DFT results

When intermetallic LaPd4Cu2 in I4/mmm is calculated with r²SCAN, the unscreened plasma energy of the conduction electrons is 3.90 eV, the lowest principal unscreened plasma frequency is 3.72 eV, the plasmonic FOM (−Re ε/Im ε) at 633 nm is 0.02, the solar absorptivity of the opaque material is 43 %, the luminous transmittance T_lum for a 10 nm thin film is 26 % and the bandwidth of hyperbolic dispersion is 0.00 eV.
We ran r²SCAN on intermetallic Ca3AuZn8 in R3m and found that its unscreened plasma energy of the conduction electrons is 4.39 eV, its energy of the lowest plasmon mode is 11.45 eV, its plasmonic FOM (−Re ε/Im ε) at 633 nm is 0.70, its solar absorptivity of the opaque material is 27 %, its luminous transmittance T_lum for a 10 nm thin film is 21 % and its bandwidth of hyperbolic dispersion is 0.00 eV.
When Ca4Mg3Cu in P4/mmm is calculated with r²SCAN, the unscreened plasma energy of the conduction electrons is 5.18 eV, the lowest principal unscreened plasma frequency is 5.00 eV, the energy of the lowest plasmon mode is 9.89 eV, the plasmonic FOM (−Re ε/Im ε) at 633 nm is 0.89, the solar absorptivity of the opaque material is 29 % and the luminous transmittance T_lum for a 10 nm thin film is 46 %.
We ran r²SCAN on intermetallic MoRu2 in C2/m and found that its unscreened plasma energy of the conduction electrons is 5.68 eV, its lowest principal unscreened plasma frequency is 5.08 eV, its energy of the lowest plasmon mode is 11.06 eV, its plasmonic FOM (−Re ε/Im ε) at 633 nm is 0.05, its solar absorptivity of the opaque material is 30 % and its luminous transmittance T_lum for a 10 nm thin film is 10 %.
When Mn2AlC in R3m is calculated with r²SCAN, the unscreened plasma energy of the conduction electrons is 2.77 eV, the lowest principal unscreened plasma frequency is 2.44 eV, the energy of the lowest plasmon mode is 13.64 eV, the solar absorptivity of the opaque material is 48 %, the luminous transmittance T_lum for a 10 nm thin film is 20 % and the bandwidth of hyperbolic dispersion is 0.00 eV.
We ran r²SCAN+rVV10 on CaIn2Bi3 in C2/c and found that its unscreened plasma energy of the conduction electrons is 4.69 eV, its lowest principal unscreened plasma frequency is 4.45 eV, its energy of the lowest plasmon mode is 12.97 eV, its plasmonic FOM (−Re ε/Im ε) at 633 nm is 0.91, its solar absorptivity of the opaque material is 24 % and its luminous transmittance T_lum for a 10 nm thin film is 19 %.
When Sc2ZrRu5B2 in P4/mbm is calculated with r²SCAN, the unscreened plasma energy of the conduction electrons is 3.62 eV, the lowest principal unscreened plasma frequency is 2.57 eV, the energy of the lowest plasmon mode is 13.61 eV, the solar absorptivity of the opaque material is 42 %, the luminous transmittance T_lum for a 10 nm thin film is 27 % and the bandwidth of hyperbolic dispersion is 0.00 eV.
When Al4Ba2Ge3Si in P-4m2 is calculated with r²SCAN, the unscreened plasma energy of the conduction electrons is 5.49 eV, the lowest principal unscreened plasma frequency is 1.65 eV, the energy of the lowest plasmon mode is 12.74 eV, the solar absorptivity of the opaque material is 41 %, the luminous transmittance T_lum for a 10 nm thin film is 21 % and the bandwidth of hyperbolic dispersion is 0.69 eV.
We ran r²SCAN on intermetallic Fe3Cu in Cmmm and found that its unscreened plasma energy of the conduction electrons is 6.46 eV, its lowest principal unscreened plasma frequency is 5.67 eV, its energy of the lowest plasmon mode is 15.28 eV, its plasmonic FOM (−Re ε/Im ε) at 633 nm is 0.34, its solar absorptivity of the opaque material is 35 % and its luminous transmittance T_lum for a 10 nm thin film is 28 %.
When intermetallic TiRhAl in P-62m is calculated with r²SCAN, the unscreened plasma energy of the conduction electrons is 1.62 eV, the lowest principal unscreened plasma frequency is 1.56 eV, the energy of the lowest plasmon mode is 14.42 eV, the solar absorptivity of the opaque material is 43 %, the luminous transmittance T_lum for a 10 nm thin film is 16 % and the bandwidth of hyperbolic dispersion is 0.00 eV.
We ran r²SCAN on Ni3Cu3Zn2B in P-62m and found that its unscreened plasma energy of the conduction electrons is 5.27 eV, its lowest principal unscreened plasma frequency is 4.93 eV, its energy of the lowest plasmon mode is 13.83 eV, its solar absorptivity of the opaque material is 39 %, its luminous transmittance T_lum for a 10 nm thin film is 19 % and its bandwidth of hyperbolic dispersion is 0.00 eV.
We ran r²SCAN on intermetallic TiNbV in P4/nmm and found that its unscreened plasma energy of the conduction electrons is 4.21 eV, its lowest principal unscreened plasma frequency is 2.25 eV, its energy of the lowest plasmon mode is 11.31 eV, its plasmonic FOM (−Re ε/Im ε) at 633 nm is 0.26, its solar absorptivity of the opaque material is 37 % and its luminous transmittance T_lum for a 10 nm thin film is 22 %.
We ran r²SCAN on intermetallic Ca3CuGa3Sn2 in P-62m and found that its unscreened plasma energy of the conduction electrons is 3.44 eV, its lowest principal unscreened plasma frequency is 3.25 eV, its energy of the lowest plasmon mode is 13.39 eV, its plasmonic FOM (−Re ε/Im ε) at 633 nm is 0.34, its solar absorptivity of the opaque material is 39 % and its luminous transmittance T_lum for a 10 nm thin film is 18 %.
When intermetallic Ag12Ga3Sn in P4/mmm is calculated with r²SCAN, the unscreened plasma energy of the conduction electrons is 7.44 eV, the lowest principal unscreened plasma frequency is 7.08 eV, the plasmonic FOM (−Re ε/Im ε) at 633 nm is 3.8, the solar absorptivity of the opaque material is 16 %, the luminous transmittance T_lum for a 10 nm thin film is 45 % and the bandwidth of hyperbolic dispersion is 0.00 eV.
When intermetallic Mn2PtZn in F-43m is calculated with r²SCAN, the unscreened plasma energy of the conduction electrons is 5.81 eV, the energy of the lowest plasmon mode is 5.44 eV, the solar absorptivity of the opaque material is 43 %, the luminous transmittance T_lum for a 10 nm thin film is 31 % and the average imaginary part of the interband relative permittivity (800–2500 nm) is 19.
When Sc3Mg2Hf2 in Cmmm is calculated with r²SCAN, the unscreened plasma energy of the conduction electrons is 2.48 eV, the lowest principal unscreened plasma frequency is 1.82 eV, the energy of the lowest plasmon mode is 13.60 eV, the plasmonic FOM (−Re ε/Im ε) at 633 nm is 0.11, the solar absorptivity of the opaque material is 42 % and the luminous transmittance T_lum for a 10 nm thin film is 23 %.
We ran r²SCAN on intermetallic CaMg3Al2 in C2/m and found that its unscreened plasma energy of the conduction electrons is 4.16 eV, its lowest principal unscreened plasma frequency is 3.20 eV, its energy of the lowest plasmon mode is 11.83 eV, its plasmonic FOM (−Re ε/Im ε) at 633 nm is 0.63, its solar absorptivity of the opaque material is 28 % and its luminous transmittance T_lum for a 10 nm thin film is 17 %.
We ran r²SCAN on intermetallic SrMg7Al5 in Imm2 and found that its unscreened plasma energy of the conduction electrons is 5.06 eV, its lowest principal unscreened plasma frequency is 4.26 eV, its energy of the lowest plasmon mode is 12.26 eV, its plasmonic FOM (−Re ε/Im ε) at 633 nm is 1.1, its solar absorptivity of the opaque material is 20 % and its luminous transmittance T_lum for a 10 nm thin film is 17 %.
We ran r²SCAN on intermetallic Mg5ZnIn4 in P4/mmm and found that its unscreened plasma energy of the conduction electrons is 8.92 eV, its lowest principal unscreened plasma frequency is 7.97 eV, its energy of the lowest plasmon mode is 11.57 eV, its plasmonic FOM (−Re ε/Im ε) at 633 nm is 1.1, its solar absorptivity of the opaque material is 16 % and its luminous transmittance T_lum for a 10 nm thin film is 14 %.
When La2HfRh4As3 in P-4m2 is calculated with r²SCAN, the unscreened plasma energy of the conduction electrons is 1.86 eV, the lowest principal unscreened plasma frequency is 1.63 eV, the energy of the lowest plasmon mode is 15.02 eV, the solar absorptivity of the opaque material is 52 %, the luminous transmittance T_lum for a 10 nm thin film is 28 % and the bandwidth of hyperbolic dispersion is 0.00 eV.
When FeRh4CuIn2 in P4/mmm is calculated with r²SCAN, the unscreened plasma energy of the conduction electrons is 4.44 eV, the plasmonic FOM (−Re ε/Im ε) at 633 nm is 0.06, the solar absorptivity of the opaque material is 41 %, the luminous transmittance T_lum for a 10 nm thin film is 19 %, the bandwidth of hyperbolic dispersion is 0.00 eV and the average imaginary part of the interband relative permittivity (800–2500 nm) is 27.
We ran r²SCAN on MnP-type PdSi and found that its unscreened plasma energy of the conduction electrons is 5.46 eV, its lowest principal unscreened plasma frequency is 4.94 eV, its energy of the lowest plasmon mode is 19.69 eV, its solar absorptivity of the opaque material is 45 %, its luminous transmittance T_lum for a 10 nm thin film is 25 % and its bandwidth of hyperbolic dispersion is 0.00 eV.
We ran r²SCAN on BAM (AlMgB14) and found that its unscreened plasma energy of the conduction electrons is 2.75 eV, its lowest principal unscreened plasma frequency is 2.19 eV, its solar absorptivity of the opaque material is 70 %, its luminous transmittance T_lum for a 10 nm thin film is 73 %, its bandwidth of hyperbolic dispersion is 0.21 eV and its average imaginary part of the interband relative permittivity (800–2500 nm) is 5.5.
When intermetallic PdGa5 in I4/mcm is calculated with r²SCAN, the unscreened plasma energy of the conduction electrons is 5.16 eV, the lowest principal unscreened plasma frequency is 3.86 eV, the energy of the lowest plasmon mode is 14.91 eV, the plasmonic FOM (−Re ε/Im ε) at 633 nm is 0.28, the solar absorptivity of the opaque material is 29 % and the luminous transmittance T_lum for a 10 nm thin film is 9 %.